Compound	Case	Method	Remark	Result
InGaZnO$_{4}$ quenched into the amorphous state at 270 K ps⁻¹	O atom (bonded to 2 In, 1 Ga and 1 Zn; 2.78 Å from the defect) at an O vacancy holding one H (charge -1; as H on metal; the missing O was bonded to 1 In and 3 Zn; nearest metals In at 1.6 Å, In at 1.8 Å, Zn at 2.0 Å, Zn at 3.6 Å and In at 3.9 Å)	r²SCAN	not checked against measurements; a learned potential made the glass; metals trap two of the electrons, and in HSE06 such forms are almost never as stable as charge +1; includes a lasting rearrangement of the glass; without the cell's charged background, about 0.2 eV higher per unit of positive charge; with the core hole its sign may differ	O 1s binding energy shift without final-state effects, relative to the O average in the defect-free film 0.27 eV; O 1s binding energy shift without final-state effects, relative to the same atom in the absence of the defect 0.27 eV
α-cristobalite SiO$_{2}$(101) surface with 2.4 OSi(CH3)3 and 2.4 OH groups per nm²	Al atom (bonded to O and 2 C, and to O of the surface) of intact adsorbed AlMe2(OiPr), θ = 0.61 nm⁻²	PBEsol ΔSCF on r2SCAN+rVV10 geometries	not checked against measurements; one of several forms of this termination	Al 2p3/2 core-level shift relative to Al bonded to O and 2 C in gas-phase AlMe2(OiPr) -1.95 eV
Al on the Co site at the Σ11 (113)[1-10] symmetric tilt grain boundary in fluorite CoSi$_{2}$	solute coverage of one atom per 0.94 nm²	RPBE	not checked against measurements	minimum segregation energy over all sites, relative to a substitutional site in bulk CoSi$_{2}$ (negative if bound) -0.83 eV
Si-substituted AlN in the rocksalt structure (cation-site occupancy: 6.25% Si, 2.08% compensating vacancies)	unstressed, disorder represented by a single Al$_{44}$Si$_{3}$N$_{48}$ quasirandom cell	PBEsol	not checked against measurements	cell length a 4.035 Å